First-principles data

[DFT (PBEsol)] lithium cesium molybdate (#173): E_f = -2.2 eV per atom
[r²SCAN+rVV10] Hf2NiCu3Ga2 (#156): E_f = -0.4 eV per atom
[r2SCAN meta-GGA] MnFe2Co4Pd2 (P3m1) (remark: doubtful: it includes the strain energy of another functional's geometry): E_f = 0.1 eV per atom
[r2SCAN meta-GGA] CsCuCdSeS (#12): E_f = -0.9 eV per atom
[r²SCAN+D3(BJ)-ATM] Ba5Bi2O2 (#12): E_f = -1.9 eV per atom
[HSE06 hybrid DFT] W3Mo2Si10 (#139): E_f = -0.4 eV per atom
[MACE-MPA-0 (machine-learned potential)] CdHg3O4 (#6) (remark: doubtful: it includes the strain energy of another functional's geometry): E_f = -0.5 eV per atom
[r2SCAN meta-GGA] Mg4Ag5AuInHg (#10): E_f = -0.2 eV per atom
[DFT-LDA] SrAgP (#194) (remark: doubtful: it includes the strain energy of another functional's geometry): E_f = -0.8 eV per atom
[r2SCAN meta-GGA] SrMg5Te5Se (#8): E_f = -1.2 eV per atom
[r2SCAN meta-GGA] W2Co2NiRh (#5): E_f = 0.1 eV per atom
[r²SCAN+SOC] Sr2MgPt2Sn3 (#8) (remark: doubtful: it includes the strain energy of another functional's geometry): E_f = -0.8 eV per atom
[DFT (PBEsol)] Ta3V2Mo3 (#71): E_f = -0.1 eV per atom
[r2SCAN meta-GGA] Cr2As (#129) (remark: doubtful): E_f = 0.0 eV per atom
[PET-OMAD-S (machine-learned potential)] Au4SnSiSb2 (#74): E_f = 0.0 eV per atom
[rev-vdW-DF2] Sb2SeTe2 (P2/m): E_f = -0.2 eV per atom
[SevenNet-0 (machine-learned potential)] ilmenite-type calcium tin oxide: E_f = -2.3 eV per atom
[PET-OMat-S (machine-learned potential)] HgZn2Te3 (#156): E_f = -0.4 eV per atom
[SevenNet-l3i5 (machine-learned potential)] LaBiO3 (#148): E_f = -2.3 eV per atom
[MACE-MPA-0 (machine-learned potential)] Sc3Au2Al3Zn (Cm): E_f = -0.6 eV per atom
[r²SCAN+SOC] Ca3Ir2B (#15) (remark: doubtful: it includes the strain energy of another functional's geometry): E_f = -0.5 eV per atom
[HSE06 hybrid DFT] Hf3Zr6N (#36) (remark: doubtful: it includes the strain energy of another functional's geometry): E_f = -0.4 eV per atom
[DFT-LDA] Ti2Ru3Ni2Al3 (#12) (remark: doubtful: it includes the strain energy of another functional's geometry): E_f = -0.7 eV per atom
[DFT-LDA] Ca2Ir4InGe3 (#115) (remark: doubtful: it includes the strain energy of another functional's geometry): E_f = -0.5 eV per atom
[DFT (PBEsol)] CdHg3S2Se2 (#38): E_f = -0.3 eV per atom
[PET-OMat-S (machine-learned potential)] HfTi2MoN4 (P2/m): E_f = -1.4 eV per atom
[HSE06 hybrid DFT] PbCd2HgSe4 (#121): E_f = -0.5 eV per atom
[rVV10] TiZr2TaSe8 (P2/m): E_f = -1.1 eV per atom
[mBEEF] MoWPd2Pt2 (#25) (remark: doubtful: it includes the strain energy of another functional's geometry): E_f = -0.3 eV per atom
[MACE-MPA-0 (machine-learned potential)] HfPtNiZn (F-43m): E_f = -0.7 eV per atom
[r²SCAN+SOC] La2AlSi (#38): E_f = -0.7 eV per atom
[HSE06 hybrid DFT] BaPbTa15O32 (#146): E_f = -2.8 eV per atom